DFT results

ordered Zn0.5Hg0.5I2 in No. 115 | PBE+D3(BJ) | harmonic mean of the directional hole effective masses: 0.567 m₀
MgAl2HfO6 in P4/mmm | rev-vdW-DF2 | harmonic mean of the directional hole effective masses: 1.796 m₀
CaCH2O3Cl in C2/m | r²SCAN (remark: doubtful) | harmonic mean of the directional hole effective masses: 2.870 m₀
Sn2ZrTiO6 in No. 25 | PBE | harmonic mean of the directional hole effective masses: 0.546 m₀
Sc2InAlO6 in No. 146, (0001) biaxial strain, ε = +2% | PBEsol (remark: doubtful) | harmonic mean of the directional hole effective masses: 1.178 m₀
Rb2TeCl3Br3 in No. 160, uniaxial [11-20] strain of +4.5% | LAK | harmonic mean of the directional hole effective masses: 1.579 m₀
TaNbO5 in No. 107 | PBEsol (remark: doubtful) | harmonic mean of the directional hole effective masses: 1.458 m₀
Rh2O3(II)-type indium sesquioxide, (001) biaxial strain, ε = +1% | PBE (remark: doubtful) | harmonic mean of the directional hole effective masses: 2.483 m₀
CdAlGaS4 in No. 82, (110) biaxial strain, ε = -1% | PBEsol | harmonic mean of the directional hole effective masses: 0.490 m₀ | strain energy Es: 1.287 meV per atom | average in-plane stress (tensile positive): -0.839 GPa
SnSi5C6 in No. 8, (001) biaxial strain, ε = +1.2% | r²SCAN | harmonic mean of the directional hole effective masses: 0.534 m₀
high quartz (silicon dioxide) | PBEsol (remark: doubtful) | harmonic mean of the directional hole effective masses: 2.634 m₀
Mg2ZnO3 in P-3m1 | mBJ | harmonic mean of the directional hole effective masses: 1.404 m₀
NaBiZrTiO6 in Cm | r²SCAN (remark: doubtful) | harmonic mean of the directional hole effective masses: 1.747 m₀
Ba2PbSnF8 in No. 99 | GLLB-SC | harmonic mean of the directional hole effective masses: 1.748 m₀
Mg2ZrTiO6 in No. 123 | PBE (remark: doubtful) | harmonic mean of the directional hole effective masses: 1.698 m₀
Al2InGaSe6 in R3 | LDA (remark: doubtful: the gap is so narrow that the bands may be inverted) | harmonic mean of the directional hole effective masses: 0.470 m₀
HAlO2 in Pa-3, +2.4% uniaxial strain along [001] | PBE | harmonic mean of the directional hole effective masses: 1.089 m₀
CuC5N3H4S in P21, at 4 GPa | PBE+D3(BJ) (remark: doubtful) | harmonic mean of the directional hole effective masses: 1.422 m₀
WMoS4 in R3m, +1.5% biaxial strain in the (0001) plane | PBE+D3(BJ) | harmonic mean of the directional hole effective masses: 0.597 m₀ | strain energy Es: 6.620 meV per atom | average in-plane stress (tensile positive): 4.170 GPa
WMo3S4Te4 in No. 6, (001) biaxial strain, ε = +1.5% | PBE | harmonic mean of the directional hole effective masses: 1.030 m₀
Pb2HfSnO6 in No. 123 | r²SCAN (remark: doubtful) | harmonic mean of the directional hole effective masses: 1.635 m₀
WMoS2Se2 in Pm | GFN1-xTB (tight binding) | harmonic mean of the directional hole effective masses: 0.887 m₀ | shear modulus (VRH average): 32.61 GPa | VRH Young's modulus: 81.56 GPa | νH: 0.251
defect chalcopyrite cadmium gallium telluride in No. 82 | PBE | harmonic mean of the directional hole effective masses: 0.223 m₀
Al4PAsSb2 in No. 6, cell parameters taken from Ga4PAsSb2 | PBE | harmonic mean of the directional hole effective masses: 0.330 m₀